- Al₃Ga₂InP₆ in No. 115: PET-OMAD-S (machine-learned potential) elastic constant C44 51.24 GPa, Poisson's ratio (Hill average) 0.281, Vickers hardness (empirical estimate) 6.026 GPa, longitudinal speed of sound in a polycrystal 6.196 km/s, transverse speed of sound in a polycrystal 3.418 km/s, elastic Debye temperature 410.3 K
- CuLiS in No. 63: HSE highest zone-centre vibration of the computed cell 360.3 cm⁻¹
- SnAlTe₃ in No. 162: DFT-LDA volume 31.0 Å³/atom
- Sn₂Mg in No. 189: r2SCAN+SOC volume 25.0 Å³/atom
- Cu₄Mg₂Ca in No. 139: GGA-PBEsol lowest optical phonon at the zone centre (negative if imaginary) -39.44 cm⁻¹
- Ta3In in Cmmm: GGA-PBEsol density of states within about 0.2 eV of the Fermi level 0.890 states/eV per atom, mean Fermi velocity 4.049 10⁵ m/s, Drude plasma energy (mean over directions) 5.378 eV, resistivity times mean free path, ρλ (mean over directions) 8.924 10⁻¹⁶ Ω m²
- PtAuCuIn in F222: HISS density of states within about 0.4 eV of the Fermi level 0.244 states/eV per atom
- InY₂RbS₄ in No. 187, -1% (112̄0) biaxial strain: r²SCAN (remark: without LO-TO splitting) top optical phonon 313 cm-1
- WNb₂TiN₄ in No. 156: rev-vdW-DF2 density of states within about 0.2 eV of the Fermi level 0.289 states/eV per atom
- RhNiBaP₂ in No. 119: GGA-PBEsol volume 18.5 Å³/atom
- Ge₄S₃Te in No. 12: PET-OMAD-S (machine-learned potential) lowest optical phonon at the zone centre (negative if imaginary) -101.9 cm⁻¹
- Zn6S5Te in Cm, -1% uniaxial strain along [010]: DD-RSH-CAM computed band gap 2.16 eV
- 4H-SiC, biaxially strained by -3.6% in the (0001) plane, cell otherwise fixed: EDIP (force field) energy relative to the unstrained cell 48.58 meV/atom, mean in-plane stress, positive in tension -21.87 GPa
- Ir₂Co₂Sb₄TeSe₃ in No. 1: SOGGA energy of formation -0.41 eV/atom
- CoNiCuAl3 in P3m1: SevenNet-0 (machine-learned potential) lowest optical phonon at the zone centre (negative if imaginary) 73.90 cm⁻¹
- ScCu4Al in F-43m: PET-OMat-S (machine-learned potential) volume 14.0 Å³/atom
- Al₂TiMo in No. 123: GGA-PBEsol (remark: doubtful: differences from other cells or methods may come from unequal k-meshes, smearings or other settings) lowest optical phonon at the zone centre (negative if imaginary) 216.6 cm⁻¹
- ScInAlN3 in P3m1: WC (remark: doubtful) hole mass (harmonic mean over directions) 0.686 m_e
- SiGeCl₄ in No. 31: r2SCAN+D3(BJ) (remark: without LO-TO splitting) top optical phonon 610 cm-1
- Al₄O₄I₃Br in No. 8, fixed Sc₄O₄I₃Br cell: r2SCAN+D3(BJ) lowest optical phonon at the zone centre (negative if imaginary) -195.8 cm⁻¹
- NiGeN₂ in No. 194: HSE density of states within about 0.2 eV of the Fermi level 0.183 states/eV per atom
- Al₂InP₃ in No. 31: GGA-PBEsol volume 22.0 Å³/atom
- V₃Ta₂Ge in No. 166: GGA-PBEsol bulk modulus 206 GPa
- Al3N2As in I-4m2, on the lattice of Ga3N2As: r²SCAN density of states within about 0.2 eV of the Fermi level 0.066 states/eV per atom
- In₂Ga₂P₃Bi in No. 160: PET-OMAD-S (machine-learned potential) elastic constant C44 24.80 GPa, Poisson's ratio (Hill average) 0.298, longitudinal speed of sound in a polycrystal 4.149 km/s, transverse speed of sound in a polycrystal 2.227 km/s, elastic Debye temperature 251.8 K
- PbMnAg₂Te₄ in No. 121: r²SCAN volume 33.7 Å³/atom
- Zn₂NbTi in No. 123, uniaxially strained by -1% along [100]: GGA-PBEsol (remark: without LO-TO splitting) top optical phonon 294 cm-1
- Ba₂HFI₂ in No. 115, uniaxially strained by +1.6% along [110]: GGA-PBEsol (remark: without LO-TO splitting) top optical phonon 756 cm-1
- PbAgLiF₆ in No. 149: GGA-PBEsol energy of formation -1.88 eV/atom
- In₃SeS in No. 10: HSE energy of formation -0.41 eV/atom
- Y₂B in No. 166: rev-vdW-DF2 volume 24.6 Å³/atom
- HfTaNbCu in F-43m: WC density of states within about 0.2 eV of the Fermi level 0.823 states/eV per atom, mean Fermi velocity 3.609 10⁵ m/s